First-principles data

When O interstitial near the interface of noncrystalline SiO2 on noncrystalline InGaZnO4 (model 2) (within the a-InGaZnO4 film, 4.0 Å away from interface no. 2, (2 In, 1 Zn)-coordinated at net charge +1, (2 In, 1 Zn)-coordinated at net charge -2) is calculated with HISS (remark: one site in one model; a metastable level in HSE06; the glass itself may hold the carrier; the defect moves or rebonds away from this site; not converged with the cell's size; its depth differs with its charge; the same calculation in HSE06 missed its lab check), the Fermi level above the amorphous InGaZnO4 VBM at which charge states 0 and -1 have equal formation energy is 2.70 eV.

When near-interfacial Cl_i defect in an a-Al2O3/a-InGaZnO4 stack (within the a-InGaZnO4 film, 0.9 Å away from interface no. 1, (1 Ga, 1 Zn)-coordinated at net charge +1, (1 Ga, 1 Zn)-coordinated at net charge -1) is calculated with TASK (remark: one site in one model; the glass itself may hold the carrier; includes a wider rearrangement of the stack; involves a charge at which the stack's own anions bond to each other; the defect moves or rebonds away from this site; not converged with the cell's size; the same calculation in HSE06 missed its lab check), the Fermi level above the amorphous InGaZnO4 VBM at which charge states +1 and -1 have equal formation energy is 0.06 eV.